Simulation summary

| Compound | Symmetry | System | Functional | Remark | Electron affinity [eV] |
|---|---|---|---|---|---|
| InTaO4 | C2/m | (001) surface, 6.6 Å film | HSE06 hybrid DFT | - | 5.4 |
| Ca5As4P4 | C2/m, No. 12 | (010) face, 6.0 Å thin film | r2SCAN meta-GGA | - | 2.1 |
| NiSiO3 | C2/c, No. 15 | (001) face, 9.7 Å thin film | BEEF-vdW | doubtful: the cells may differ in a second way, such as a distortion that only some of them made, so their differences needn't come from the stated change | 6.0 |
| K2NiF4-type Ca2SiO4 | - | (001) face, 17.4 Å thin film | DFT-LDA | - | 1.1 |
| ScTeI | - | two-dimensional (2D) nanosheet | HISS | - | 4.0 |
| AsSeCl | P21/m, No. 11 | two-dimensional (2D) nanosheet, number of layers: 2 | HSE06+D3 | - | 4.7 |
| InCsBr3 | R-3, No. 148 | (10-10) face, 9.4 Å thin film | HISS | - | 3.9 |
| TlCs2Cl5 | I4mm, No. 107 | (100) face, 7.7 Å thin film | SOGGA | - | 4.4 |
| CdKSbCl6 | P312, No. 149 | (11-20) face, 10.3 Å thin film | N12 | - | 3.6 |
| Ba2CdZnO2S2 | P3m1 | (11-20) surface, 6.1 Å film | DFT (PBEsol) | - | 2.4 |
| InGa2BAs4 | R3m | (11-20) surface, 5.9 Å film | DFT (PBEsol) | - | 4.5 |
| CsTiSeS2 | P-1 | (100) surface, 10.8 Å film | HSEsol+SOC | - | 3.6 |
| Ga2InSc2N5 | C2/m, No. 12 | (100) face, 10.4 Å thin film | DFT (PBEsol) | - | 4.4 |
| MgBaS2 | Pmmn, No. 59 | (100) face, 12.5 Å thin film | HISS | - | 1.7 |
| Ca2O2Cl3 | C2/m | (010) surface, 8.0 Å film | DFT (PBEsol) | - | 6.1 |
| B5P2AsSb2 | C2, No. 5 | (100) face, 7.7 Å thin film | SG4 | - | 4.4 |
| Al2GaAs3 | Pmn21, No. 31 | (100) face, 10.0 Å thin film | DFT (PBEsol) | - | 4.5 |
| MgHgS2 | Pmc21 | (010) surface, 14.0 Å film | HSE06 hybrid DFT | - | 4.4 |
| RhLaNP | P4/nmm, No. 129 | (100) face, 3.9 Å thin film | HSE06 hybrid DFT | - | 2.6 |
| Zn2Hg2STe3 | Cm, No. 8 | (010) face, 4.3 Å thin film | r2SCAN meta-GGA | - | 3.4 |
| Al2S3 | C2/m | (100) surface, 7.4 Å film | LAK | - | 4.2 |
| MgSe2 | C2/m, No. 12 | (001) face, 9.7 Å thin film | DFT-LDA | - | 4.8 |
| SnCd2Pb2Se5 | R-3m, No. 166 | (100) face, 10.7 Å thin film | HSE06 hybrid DFT | - | 4.0 |
| YLuO4 | Cm, No. 8 | (010) face, 5.4 Å thin film | TM | doubtful: the run may have ended in a false, metastable or unconverged electronic or spin state | 2.5 |